{"compound": "low-density a-InGaZnO4 (ρ = 5.53 g/cm³)", "system": "metal with a share of the trapped electrons at an O vacancy (charge 0)", "method": "r2SCAN ΔSCF", "remark": "not checked against measurements; a learned potential made the glass; some sites may ionize in a larger cell; some sites include a lasting rearrangement of the glass", "mean shift in Ga 2p core-electron binding energy (ΔCEBE) across 22 sites where the atom is gallium, measured from that element's average in the defect-free film [eV]": -0.48, "lowest shift in Ga 2p core-electron binding energy (ΔCEBE) among 22 gallium sites, measured from the gallium mean in the defect-free film [eV]": -1.22, "Ga 2p core-level binding energy shift relative to the Ga average in the defect-free film (maximum over 22 sites where the atom is Ga) [eV]": 0.27, "1-standard-deviation spread of the Ga 2p XPS chemical shift over the 22 sites at which that atom is gallium [eV]": 0.32, "mean shift in In 3d core-electron binding energy (ΔCEBE) across 25 sites where the atom is indium, measured from that element's average in the defect-free film [eV]": -0.30, "lowest shift in In 3d core-electron binding energy (ΔCEBE) among 25 indium sites, measured from the indium mean in the defect-free film [eV]": -1.34}
{"compound": "baddeleyite-type hafnia", "system": "substitutional Ir impurity at the Hf site (Ir_{Hf}), spin state with total moment 1 μB for defect charge -2 and 0 μB for defect charge -3", "method": "DFT-HSE06", "remark": "one charge is never the lowest (negative U); such energies were too low in their lab check", "Eem for electron capture at q = -2 (vertical, if radiative) [eV]": 0.59, "vertical defect-to-conduction-band transition energy, initial charge -3 [eV]": 2.53}
{"compound": "ZnO (zinc oxide)", "system": "Cu–H defect pair (Cu_{Zn}–H_{i}), charge 0, Cs symmetry, local vibrational mode: the 2nd highest of 4, a bend or wag of H across its bond to O", "method": "PBEsol at r2SCAN's lattice", "ν_harm [cm-1]": 806}
{"compound": "heavily doped SiGe (F-43m) with 3.7% substitution of Ge by Bi ([Bi] = 8.7×10²⁰ cm⁻³)", "system": "ordered alloy, neutral dopants in a periodic supercell, undoped r2SCAN lattice parameters, without SOC", "method": "LAK on r2SCAN geometries", "remark": "not checked against measurements", "number of free electrons donated by each dopant atom": 1}
{"compound": "substrate-free ZrO2 film 5 cation layers thick, cut parallel to the (111) plane of the cubic Fm-3m crystal", "system": "surface loading of 2 H2O for every 45 Å² of each face", "method": "r2SCAN on r2SCAN+rVV10 geometries", "remark": "not checked against measurements; the film left that phase as it relaxed, and what it became depends on the search; sensitive to the arrangement of H", "size of the vacuum-level shift from one face to the other [eV]": 0.26}
{"compound": "Cl impurity at the Σ5 (310)[001] symmetric tilt grain boundary in face-centered cubic Cu", "system": "A = 0.81 nm² per solute", "method": "DFT-r2SCAN", "remark": "only its sign was checked against measurements", "Rice-Wang change in work of separation per solute atom, solute left in its as-cleaved position (negative if embrittling) [eV]": -2.66, "ΔW_sep (solute at its as-cleaved surface site) [J/m2]": -0.53}
{"compound": "Ge (germanium)", "system": "substitutional vanadium impurity, q = -1, 2 unpaired spins, without phonon-carrier scattering", "method": "HSE06 (partly with r2SCAN force constants) + T-matrix and Boltzmann transport", "remark": "the same calculation in r2SCAN missed its lab check on dopants that give free carriers; leaves out scattering by the defect's spin or reorientation; from a small supercell, whose images affect the defect strongly", "defect concentration nd that lowers κL by 10% at 300 K [per cm³]": 9.4e+18, "defect concentration nd that lowers κL by 50% at 300 K [per cm³]": 1.9e+20}
{"compound": "halite-structured Al0.67Sc0.33N with a cation-site Be occupancy of 2.08% and an anion-site O occupancy of 2.08%", "system": "no applied stress, one SQS realization with cell contents Al31Sc16BeN47O", "method": "r2SCAN+rVV10", "effective coordination number of Al": 5.8, "mean bond length of aluminum atoms [Å]": 2.064, "effective coordination number of Sc": 5.9, "mean bond length of scandium atoms [Å]": 2.160, "effective coordination number of Be": 3.0, "mean bond length of beryllium atoms [Å]": 1.773}
{"compound": "Al3Ni2", "space_group": "P-3m1", "system": "diffusion of interstitial H", "method": "RPBE on rescaled r2SCAN geometries", "remark": "not checked against measurements", "diffusion barrier in the (001) plane without zero-point correction [eV]": 0.58, "energy barrier to diffusion parallel to the (001) plane with zero-point vibrational energy from r2SCAN [eV]": 0.55}
{"compound": "molybdenite (molybdenum disulphide)", "space_group": "P6_3/mmc", "system": "B interstitial (B_{i})", "method": "G0W0 from r2SCAN + r2SCAN+rVV10 relaxation energies", "remark": "a lower state may be missing; not converged with the cell's size; not checked against measurements", "(+1/−1) level relative to the valence band maximum [eV]": 0.64}
{"compound": "alpha-quartz silica", "space_group": "P3_221", "system": "N–P defect pair (N_{O}–P_{Si}), charge state 0", "method": "DFT-r2SCAN", "remark": "such values missed their lab check", "Si 2p binding-energy shift from the defect-free crystal in the initial-state approximation (average of 2 atoms 3.4 Å from the defect center) [eV]": 0.33, "initial-state O 1s ΔBE referenced to the defect-free host (1 atom, distance to defect center 3.4 Å, algebraic minimum over 2 nonequivalent sites at that distance) [eV]": -0.34, "O 1s BE(defective) − BE(pristine), initial state only, single atom, higher-valued of 2 kinds of site at 3.4 Å from the defect centre [eV]": -0.09, "ΔEB(O 1s) w.r.t. perfect bulk (initial-state approx., 1 atom, 3.7 Å from defect center) [eV]": 0.16, "ΔEB(O 1s) w.r.t. perfect bulk (initial-state approx., 1 atom, 3.8 Å from defect center) [eV]": -0.08}
{"compound": "hydroxylated α-Al2O3(0001) surface with 15.3 bridging OH groups per nm²", "system": "F atom (in F4HMoO; bonded to Mo; accepting an H bond from O; one of 3 alike) of the adsorbed product of the step O-MoF5* + H2O → O-MoF4(OH)* + HF (earlier: MoF6 binds at O-H and loses F as HF), surface concentration Γ = 0.73 nm⁻²", "method": "r2SCAN ΔSCF on r2SCAN+rVV10 geometries", "remark": "not checked against measurements; the product may have lower forms", "ΔBE_initial(F 1s) vs. F bonded to Mo in MoF6(g) [eV]": -2.65}
{"compound": "gas-phase reaction ZrCl2(OH)2 → ZrCl2(OH) + OH", "method": "a collision-limit estimate on ωB97M(2)//PBE0-D3(BJ)", "remark": "not checked against measurements", "upper bound on log10(k∞/s⁻¹) at 200 °C": -40.3, "upper bound on log10(k∞/s⁻¹) at 300 °C": -30.3, "upper bound on log10(k∞/s⁻¹) at 400 °C": -23.3}
{"compound": "gas-phase ion-pair formation e⁻ + SiF2(NEt2) → SiF(NEt2)⁺ + F⁻ + e⁻", "method": "PBE0-D3(BJ)//ωB97X-D3(BJ)", "remark": "not checked against measurements", "thermochemical threshold at 0 K [eV]": 9.72}
{"compound": "bond scission of adsorbed CHC(CF3)O that gives CC(CF3)O* and H* on iridium (111)", "method": "harmonic transition-state theory on RPBE//rev-vdW-DF2", "log₁₀ of the forward rate constant kf (s⁻¹) at 200 °C": 5.6, "log₁₀ of the forward rate constant kf (s⁻¹) at 300 °C": 6.9, "log₁₀ of the forward rate constant kf (s⁻¹) at 400 °C": 7.9, "log10 of the reverse reaction rate per site in s⁻¹ at unit coverages and 300 °C": 8.6}
{"compound": "gaseous IrFCl2", "system": "name: dichlorofluoroiridium", "method": "r2SCAN-D4//ωB97X-D3(BJ)", "remark": "the singlet is spin-contaminated, so the true gap is probably about twice this", "singlet–triplet electronic energy gap (ES − ET) [eV]": 0.28}
{"compound": "an adlayer of cod on Si-terminated PtSi(011) (axes b < a < c)", "system": "1.58 nm² cell, cod: 1,5-cyclooctadiene", "method": "RPBE//rev-vdW-DF2", "remark": "not checked against measurements", "ΔE_ads per adsorbate (mean, 0.6 nm^-2, negative = exothermic) [eV]": -0.98, "ΔE_ads per adsorbate (mean, 1.9 nm^-2, negative = exothermic) [eV]": -0.89, "ΔE_ads per adsorbate (mean, 2.5 nm^-2, negative = exothermic) [eV]": -0.86, "ΔE_ads per adsorbate (mean, 3.2 nm^-2, negative = exothermic) [eV]": -0.07}
{"compound": "gas-phase dissociation Al(C5Me5)Me2 → Al(C5Me5)Me + CH3", "method": "r2SCAN-D4//ωB97X-D3(BJ)", "remark": "not checked against measurements", "bond dissociation energy at 0 K [eV]": 3.00}
{"compound": "borophosphosilicate glass (BPSG) with 3 B and 2 P atoms per 14 Si atoms (Si28B6P4O75 cell)", "system": "reaction P-O + HF → P-F + H-O of one molecule with one P-O bond, one site chosen for a low-lying TS, bond length 1.56 Å, attacked P neighbors: 4 O, leaving O neighbors: 1 P + 1 Si, P–O–Si angle: 147°", "method": "r2SCAN+rVV10", "remark": "barely checked against measurements; the glass is a bond-switching model; other bonds change too; probably about 0.2 eV too low, to judge by coupled cluster on molecules; the highest of 3 saddles; the H passes by way of another atom; a higher saddle may lie on the way", "ΔE‡ (relative to the separated gas molecule and glass) [eV]": 0.35, "ΔE‡ relative to the molecule's lowest minimum beside the bond [eV]": 0.79}
{"compound": "rearranged form of bare C54-TiSi2(001), after adsorbing 15.3 H per nm²", "system": "simulation cell with a 1.57 nm² cross-section parallel to the surface", "method": "r2SCAN+rVV10", "remark": "a rebuilt layer, which a real surface needn't reach", "no. of broken back bonds (whole cell)": 17}
{"compound": "AlMe2Cl on clean Ru(0001)", "system": "molecular adsorption, coverage 0.99 nm⁻²", "method": "r2SCAN+rVV10", "remark": "at best metastable, as a reacted form is lower in r2SCAN+rVV10", "adsorption-induced deformation energy of the surface [eV]": 0.27, "E_def(adsorbate) [eV]": 0.70, "interaction energy between the deformed adsorbate and the deformed surface [eV]": -3.23, "non-local van der Waals contribution to the adsorption energy [eV]": -0.62}
{"compound": "the first intermediate in the aqueous cleavage of the Si-N bond of Si(NH2)3-NHSi(NH2)3 (a cluster model of silicon nitride) by HF2⁻", "system": "3 further explicit waters, etchant at 1 mol/L, associative path; at this point: adduct", "method": "B3LYP-D4/C-PCM", "Si–N distance to the leaving group [Å]": 1.748, "Si–F bond distance (new bond) [Å]": 1.747, "angle between the newly formed bond and the leaving-group bond [°]": 92}
{"compound": "short-circuited metal-insulator-metal stack (metal: Cu(111), insulator: wurtzite Al0.67Sc0.33N(0001))", "system": "single-domain ordered-alloy slab with 8 cation planes, minority cations forming zigzag chains, fcc copper strained to fit the slab, atomically abrupt interfaces", "method": "PBEsol on r2SCAN+rVV10 geometries", "remark": "not checked against measurements", "out-of-plane electric field in the film (negative when opposite to the polarization) [MV/cm]": -1.5}
{"compound": "amorphous WO3 with 4.1 OH per nm² (a model of tungsten's native oxide)", "system": "tetrakis(tert-butoxo)hafnium adsorbed, 1.46 nm² cell", "method": "rev-vdW-DF2//r2SCAN+rVV10", "remark": "not checked against measurements; one patch of a glass that a learned potential made", "molecular ΔE_ads (negative for binding) [eV]": -1.21}